* bixbyite In2O3 in Ia-3, Ca on In's site, charge 0, spin 1/2, on the In site with 6 O at a mean 2.18 Å, about C1 symmetry, nucleus: In with 5 O at 2.08 to 2.21 Å, 2.53 Å from the atom with the most spin: DFT-HSE06 (remark: a lower, rearranged state exists; the isotropic part lacks core polarization) principal ¹¹⁵In hyperfine coupling constant of smallest magnitude -225 MHz, A(¹¹⁵In) principal value (second largest in magnitude) -228 MHz, ¹¹⁵In hyperfine A-tensor eigenvalue with the largest absolute value -235 MHz